DFT results

When interstitial Rh in β-Si3N4 in P63/m (charge +1, spin 1, about S6 symmetry, nucleus: Si with 4 N at 1.72 to 1.76 Å, 3.47 Å from the atom with the most spin, mean of 6 alike) is calculated with HSE06 (remark: the isotropic part lacks core polarization), the smallest-magnitude principal value of the ²⁹Si hyperfine tensor is 1.00 MHz, the ²⁹Si A-tensor principal component of second-largest magnitude is 1.82 MHz and the largest-magnitude principal value of the ²⁹Si hyperfine tensor is 2.05 MHz.
When a pair made of a substitutional Mg impurity at the Si site and a C self-interstitial in 4H-SiC (4H polytype, charge -1, spin 1/2, on the quasi-cubic site of Si, about Cs symmetry, nucleus: Si with 4 C at 1.82 to 1.91 Å, 3.28 Å from the atom with the most spin, mean of 2 alike) is calculated with HSE06 (remark: rough, as it's sensitive to the k-mesh; the isotropic part lacks core polarization), the smallest-magnitude principal value of the ²⁹Si hyperfine tensor is -11.0 MHz, the ²⁹Si A-tensor principal component of second-largest magnitude is -11.2 MHz and the largest-magnitude principal value of the ²⁹Si hyperfine tensor is -11.5 MHz.